Computed values

r2SCAN meta-GGA predicts that La3Cu2Sn2 [Immm] has a number of electrons in occupied 5s states per Sn atom of 1.4, a centre of gravity of the occupied Sn 5s states with respect to the Fermi energy of -7.23 eV, a number of electrons in occupied 5p states per Sn atom of 3.1 and a centre of gravity of the occupied Sn 5p states with respect to the Fermi energy of -1.74 eV.